DFT results

missing O atom with N added, near the boundary of amorphous SiO2 on amorphous InGaZnO4, 2.2 Å into the a-InGaZnO4 from interface 2
functional: hybrid DFT (HSE06)
remark: one site in one model; includes a wider rearrangement of the stack; an unsure charge correction; not checked against measurements
Eb(N) at constant q = +1 (vs. free N atom, Eb > 0 means bound): 3.67 eV

an O vacancy with added N near the interface of monoclinic HfO2(001) on amorphous SiO2, 1.5 Å into the monoclinic HfO2 from interface 1
functional: HISS
remark: one site in one model; not checked against measurements
Eb(N) at constant q = 0 (vs. free N atom, Eb > 0 means bound): 6.55 eV
Eb(N) at constant q = -1 (vs. free N atom, Eb > 0 means bound): 9.71 eV
binding energy (positive if bound) relative to a free N atom (Fermi level at the CBM of monoclinic HfO2): 9.71 eV